DFT results

Within HSE06 hybrid DFT, InGa3Sb4 (Cm) is found to have a calculated E_g^dir of 0.374 eV and a hole conductivity effective mass (directional harmonic mean) of 0.064 m_e. Experimentally, Ga0.75In0.25Sb (alloy, F-43m) has a band gap of 0.5 eV (polycrystal, 300 K, electrical and optical).